First-principles data

Formula  Space group  System  Theory  Remark  Result
HfZrO4  Pc  W-H pair (W_Hf–H_i), net spin 0 μB at charge +3 and 1 μB at charge +2  DD-r2SCAN  the pair isn't bound at some charges; such values missed their lab check  vertical luminescence energy for conduction-band electron capture, initial defect charge +3 2.12 eV; vertical electron photoionization energy of the defect in charge state +2 4.17 eV
gaseous Ti(O)H2  -  name: dihydridooxotitanium  G0W0@ωB97X-D3(BJ)//ωB97X-D3(BJ)  not checked against measurements  electron binding energy of occupied level 1, numbered downward from the highest with degenerate levels taken together 10.7 eV; electron binding energy of occupied level 2, numbered downward from the highest with degenerate levels taken together 11.4 eV; electron binding energy of occupied level 3, numbered downward from the highest with degenerate levels taken together 12.6 eV; electron binding energy of occupied level 4, numbered downward from the highest with degenerate levels taken together 12.7 eV; electron binding energy of occupied level 5, numbered downward from the highest with degenerate levels taken together 27.6 eV
HCl-exposed a-HfO2 (initially 6.7 OH/nm²), HCl uptake 6.7 nm⁻²  -  removal of one surface atom as H2O(g), 1.20 nm² cell  r2SCAN+rVV10  not checked against measurements; a rebuilt layer, which a real surface needn't reach; an upper bound; one patch of a glass that a learned potential made  ΔE_rem (minimum over sites found, any ligands supplied by the surface) 1.24 eV
amorphous In-Ga-Zn oxide (In:Ga:Zn = 1:1:2)  -  O atom (neighbours Zn at 1.95 Å (which has 4 O), Zn at 1.99 Å (5 O), Zn at 2.06 Å (5 O), In at 2.16 Å (6 O)), defect-free, quenched sample 6, 1 eV broadening, energy scale calibrated to ZnO's measured peak  r2SCAN with a full core hole  not checked against measurements; a learned potential made the glass  O K-edge XAS peak cross-section (1st of 4 peaks) 1.14 Mb; oxygen K-edge photoabsorption cross section at peak 2 of 4 0.62 Mb; O K-edge NEXAFS cross section at the 3rd of 4 maxima 0.71 Mb; O K-edge absorption cross section at the 4th of 4 peaks 0.75 Mb
4H-SiC  -  Ge-O pair (Ge_Si–O_C), in its lowest form at each charge  DD-r2SCAN  its two charges lie on unlike sites or axes; not checked against measurements  (1+/2+) thermodynamic transition level above the valence band edge 1.90 eV; pressure coefficient of ε(+2/+1) − EV 13 meV/GPa; ∂(E_CBM − ε(+2/+1))/∂P -10 meV/GPa
bond scission of adsorbed CH3CH2C that gives CH3CHC* and H* on iridium (100)  -  -  harmonic transition-state theory on rev-vdW-DF2  this method missed its lab check on barriers  log₁₀ of the forward rate constant kf (s⁻¹) at 200 °C 6.8; log₁₀ of the forward rate constant kf (s⁻¹) at 300 °C 7.9; log₁₀ of the forward rate constant kf (s⁻¹) at 400 °C 8.6; 300 °C reverse rate constant per site at unit coverages, log10(k/s⁻¹) 6.6
amorphous indium gallium zinc oxide with an atomic ratio of In:Ga:Zn = 1:4:1  -  O atom (neighbours Ga at 1.84 Å (which has 4 O), Ga at 1.88 Å (4 O), In at 2.15 Å (6 O)), defect-free, quenched sample 8  HSE06 ΔSCF on r2SCAN geometries  not checked against measurements; a learned potential made the glass  O 1s core-level binding energy shift relative to the O average in the defect-free film -0.13 eV
reaction Zr(N(CH3)2)3(Cp)* → Zr(N(CH3)2)2(Cp)* + N(CH3)2* on Si-terminated ZrSi2(021) (axes c < a < b)  -  -  optB88-vdW//rev-vdW-DF2  the same calculation in rev-vdW-DF2 missed its lab check  transition-state energy relative to the adsorbed reactant 0.39 eV; ETS relative to the gas-phase reactant -1.10 eV
cubic C  Fd-3m  Mg-H pair (Mg_C–H_i), charge 0, spin 1/2, about Cs symmetry, nucleus: Mg with 1 H at 1.56 Å and 10 C at 1.80 to 2.49 Å, part of the defect, 1.8 Å from the atom with the most spin  DD-PBE0 on HSE06 geometries  the sign means little, as η is near 1  ²⁵Mg NQCC -29.4 MHz
the reaction HCOOH* → HCO* + OH* on Rh(111) precovered with 2.5 Me-amd per nm²  -  1.57 nm² cell, Me-amd: N,N'-dimethylacetamidinate  rev-vdW-DF2  not checked against measurements  energy change of the surface reaction, each species adsorbed on its own -0.07 eV
Si-H bond oxidation by CH3CO3H with HF in aqueous solution, SiH2(GeH3)-H cluster model of SiGe  -  3 further explicit waters, etchant at 1 mol/L, its parts already together, multistep oxidation  ωB97M-V/SMD//B3LYP-D4  this method missed its lab check  gas-phase electronic energy component of the Gibbs free energy of activation at 25 °C 115.3 kJ/mol; solvation contribution to the Gibbs free energy of activation (implicit solvent, 25 °C) -22.1 kJ/mol; ZPE part of the Gibbs barrier (25 °C) -0.6 kJ/mol; thermal enthalpy term ΔH‡_therm of the Gibbs energy of activation at 25 °C 1.3 kJ/mol; entropic component of the activation free energy (−TΔS, 25 °C) 45.8 kJ/mol
germanium at the coincidence-lattice interface of copper (111) with the tantalum-terminated (0001) face of WC-type TaN  -  one solute atom per 0.66 nm², matched at 4:3 surface cells, rotated by 30°, TaN strained by -0.6% and -0.6%  r2SCAN meta-GGA  this method missed its lab check; an idealized interface, with no sites tried inside the TaN; the host has moments that may be an artifact; the conductor would break within itself first  Rice-Wang strengthening energy per solute atom (positive = strengthening, negative = embrittling), solute remaining on the TaN surface -0.69 eV; change in work of separation per unit area, solute on the TaN fracture surface -0.17 J/m²
the reaction HCHO* → HCO* + H* on Al-terminated D023-ZrAl3(110)  -  -  RPBE//rev-vdW-DF2  not checked against measurements  energy change of the surface reaction, each species adsorbed on its own 0.65 eV
amorphous indium gallium zinc oxide with an atomic ratio of In:Ga:Zn = 1:2:1  -  O atom (bonded to 2 In, 1 Ga and 1 Zn; to 2 In and 2 Ga without the defect; 3.62 Å from the defect) at an O vacancy (charge 0; the missing O was bonded to 1 In, 1 Ga and 1 Zn; nearest metals Ga at 1.7 Å, Zn at 1.7 Å, In at 2.9 Å, Ga at 3.1 Å and Ga at 3.2 Å)  HSE06 on r2SCAN geometries  such values missed their lab check; a learned potential made the glass; includes a lasting rearrangement of the glass  ¹⁷O quadrupole coupling C_Q (eQV_zz/h) -2.60 MHz
unbroken Si-O bond near the Si4O5N2-on-Si(001) interface  -  1.3 Å into the Si from interface 2, total charge 0, reaction: Si-O + H2 → Si-H + H-O  r2SCAN+rVV10 + transition-state theory with a kT/h prefactor  one path at one site in one model; not checked against measurements  lg(kf/s⁻¹), ZPE-corrected, at 125 °C -1.0; lg(kf/s⁻¹), ZPE-corrected, at 400 °C 4.9; decadic logarithm of the ZPVE-corrected rate constant of the reverse reaction in s⁻¹ at 125 °C 1.0; decadic logarithm of the ZPVE-corrected rate constant of the reverse reaction in s⁻¹ at 400 °C 6.1
Rh interstitial in a-Zn2SiO4  -  charge +3, Fermi level at mid-gap, mean over cells' lowest sites  DD-PBE0 on r2SCAN geometries  not checked against measurements; a learned potential made the glass  solution energy relative to an isolated Rh atom -3.42 eV
amorphous In-Zn mixed oxide with a molar In-to-Zn ratio of 1:5  -  O atom (neighbours Zn at 1.97 Å (which has 4 O), Zn at 1.98 Å (4 O), Zn at 2.00 Å (3 O), In at 2.14 Å (5 O); 3.66 Å from the defect) at an O vacancy (charge 0; the missing O was bonded to 1 In and 3 Zn; nearest metals Zn at 1.6 Å, Zn at 1.7 Å, In at 2.2 Å, Zn at 2.6 Å and Zn at 3.1 Å), 1 eV broadening, energy scale calibrated to ZnO's measured peak  r2SCAN with a full core hole  such values missed their lab check; a learned potential made the glass  O K-edge absorption onset at a cross section of 0.25 Mb 531.54 eV; centre of gravity of the oxygen K-edge X-ray absorption spectrum over 528–548 eV 538.96 eV; O K-edge XAS peak position (1st of 4 peaks) 532.5 eV; O K-edge XAS peak position (peak 2 of 4) 535.2 eV; oxygen K-edge NEXAFS peak position (3rd peak out of 4) 539.8 eV; photon energy of the 4th of 4 absorption maxima at the oxygen K edge 545.0 eV
MgCl2(10-14)  -  reaction Mg* + PF3(g) → Mg(PF3)* at a top Mg atom (originally bonded to 5 Cl), 1.56 nm² cell  r2SCAN+rVV10  not checked against measurements  ΔE of ligand uptake -0.43 eV
hydroxylated α-Al2O3 (0001) facet with bridge-bonded OH at a surface concentration of 15.3/nm²  -  surface O atom (bonded to 2 Al, and to Al of the adsorbate; accepting an H bond from O; 0.1 Å above the adsorbate-free surface's top heavy atom) beside the adsorbed product of the step O-H* + AlH3(NEtMe2) → O-AlH2(NEtMe2)* + H2, coverage 0.73 per nm²  HSE06 ΔSCF on r2SCAN+rVV10 geometries  its lab check passed, but had no case like this; the product may have lower forms  O 1s binding energy (referenced to the vacuum level of the adsorbate-free surface, calibrated to one measured line) 533.92 eV; oxygen 1s core-electron binding energy shift (ΔCEBE) from the same level in the substrate -0.23 eV
c-Si  -  Au-Te pair (Au_Si–Te_Si), charge 0, spin 1/2, about Cs symmetry, nucleus: Si with 3 Si at 2.32 to 2.36 Å and 1 Au at 2.37 Å, 2.37 Å from the atom with the most spin, mean of 2 alike  HSE06 hybrid DFT  -  atomic spin population (Voronoi partitioning) 0.186 electrons; PAW-sphere s spin population of the atom 0.012 electrons; p-orbital spin population in the atom's PAW sphere 0.069 electrons; d-orbital spin population in the atom's PAW sphere 0.001 electrons
amorphous In-Zn mixed oxide with a molar In-to-Zn ratio of 1:2  -  O atom (bonded to 2 In and 2 Zn; 3.06 Å from the defect) at interstitial H (charge -1; as a hydroxyl; nearest metals Zn at 2.2 Å, Zn at 2.4 Å, Zn at 2.5 Å, Zn at 2.5 Å and Zn at 2.6 Å)  LAK on r2SCAN geometries  such values missed their lab check; a learned potential made the glass; it may ionize in a larger cell; metals trap two of the electrons, and in HSE06 such forms are almost never as stable as charge +1; includes a lasting rearrangement of the glass  ¹⁷O quadrupole coupling C_Q (eQV_zz/h) -1.89 MHz
cubic Al3Sc  Pm-3m  Ge randomly substituted for Al, 12.0 per 100 lattice sites, or 16% of the Al sites, atoms at rest, averaged over directions  r2SCAN + Kubo-Greenwood on PBEsol geometries  -  ρ0 24.3 uOhm cm; ratio of residual resistivity ρ0 to defect content 2.0 μΩ cm per % of sites
WSi2 (C11b) (211) twin boundary with Co on Si sites  -  one solute atom per 0.85 nm²  DFT (PBEsol)  not checked against measurements  Rice-Wang change in work of separation per solute atom, solute left in its as-cleaved position (negative if embrittling) 2.64 eV
free-standing ZrO2 slab (parent phase: tetragonal P42/nmc, orientation: (101), cation layers: 6)  -  indexed on a 3.6 × 3.6 × 5.2 Å cell, bare, doped with 2 Lu for Zr and 1 O vacancy per 45 Å² cell, dopants in the outermost cation layer  PBEsol on r2SCAN+rVV10 geometries  the same calculation in r2SCAN+rVV10 missed its lab check; the doped film is only metastable with the dopants in the middle  Lu segregation energy relative to the film centre, negative when favourable -0.337 eV per Lu
beta-Si3N4  -  substitutional Tc impurity at the Si site (Tc_Si), net spin 1 μB at charge +2 and 2 μB at charge +1  DD-r2SCAN  such values missed their lab check  E(q = +2, Req of q = +1) − E(q = +2, Req of q = +2) 0.71 eV; Huang–Rhys factor in charge state +2, starting from the geometry of charge state +1 12; effective harmonic phonon energy of the q = +2 potential energy curve in the +2/+1 configuration coordinate diagram 47 meV; E(q = +1, Req of q = +2) − E(q = +1, Req of q = +1) 0.74 eV; Huang–Rhys factor in charge state +1, starting from the geometry of charge state +2 13; effective harmonic phonon energy of the q = +1 potential energy curve in the +2/+1 configuration coordinate diagram 48 meV
the aqueous cleavage of the Si-Ge bond of SiH2(GeH3)-GeH3 (a cluster model of SiGe) by OH⁻  -  1 further explicit water, etchant at 1 mol/L, associative path  ωB97M-V/C-PCM//B3LYP-D4  this method missed its lab check; the change with temperature is unreliable; with so few waters the barrier may be far off; ωB97M-V's barriers for Ge and SiGe are far above those from measured etch rates  log10 k (Eyring, per bond, k in s⁻¹, 80 °C, 1 M etchant) 7.2
tetragonal (P42/nmc) ZrO2 with V on 6.25% of the cation sites and N on 3.12% of the anion sites  -  stress-free, one quasi-random Zr30V2O62N2 cell  r2SCAN meta-GGA  not checked against measurements  average high-frequency dielectric constant ε∞ 5.27
near-interface As dangling bond back-bonded to one Al, one Ga and one In in Al2O3/As-terminated In0.5Ga0.5As(001)  -  1.0 Å into the In0.5Ga0.5As from interface 2, the lower As-terminated (001) face of In0.5Ga0.5As against Al2O3, total charge 0, reaction: As-H → bare As + H on a nearby anion  r2SCAN meta-GGA  one path at one site in one model; may include a change elsewhere in the stack; not checked against measurements  reaction energy (negative = exothermic) 0.42 eV
H interstitial near the SiO2/Si(001) interface (model 2)  -  0.1 Å into the Si from interface 1, bonded to 2 Si at charge +1, bonded to 1 Si at charge -1  r2SCAN meta-GGA  one site in one model; a metastable level in HSE06; includes a wider rearrangement of the stack; its rebonding leaves an atom further out short of a bond; its depth differs with its charge; the same calculation in HSE06 missed its lab check  (+1/0) charge transition level above the Si VBM 0.59 eV
organosilicate glass (SiCOH) with one methyl group to three Si (modelled as Si30C10O55H30)  -  reaction Si-O + H2S → Si-SH + H-O of one molecule with one Si-O bond, at one 1.6 Å bond picked as typical, with the attacked Si bonded to 4 O, and the leaving O to 2 Si at an angle of 145° to the bond  PBE0-D3(BJ) on r2SCAN+rVV10 geometries  not checked against measurements; the glass is a bond-switching model  energy of the pre-reaction complex relative to the gas-phase molecule and the bare glass -0.35 eV
a Si vacancy near the interface of HfO2/SiO2 on Si0.75Ge0.25(001) strained to Si  -  4.5 Å into the Si0.75Ge0.25 from interface 4, the lower (001) face of Si0.75Ge0.25 against SiO2, at a site bonded to 1 Ge + 3 Si  TASK  one site in one model; shallow levels aren't counted; includes a wider rearrangement of the stack  stable charge state at the VBM of Si0.75Ge0.25 0.00 e; stable charge state at the CBM of Si0.75Ge0.25 -2 e
interstitial H near the Si(001)/Si2N2O interface  -  0.1 Å into the amorphous Si2N2O from interface 2, bonded to 1 N at charge +1, bonded to 1 Si at charge -1  r2SCAN meta-GGA  one site in one model; a metastable level in HSE06; its depth differs with its charge; the same calculation in HSE06 missed its lab check  (0/-1) charge transition level above the Si VBM 0.19 eV